PBEsol gives Pt5Sr (P6/mmm, #191) a mean density of states in a window of roughly ±0.4 eV centred on E_F of 0.679 states/eV per atom.
MACE-MPA-0 (machine-learned potential) gives neutral palladium on the nickel site (Pd_Ni) in NiPdScMg (F-43m, #216) (32-atom supercell, elemental reference states) an E_form of -1.04 eV.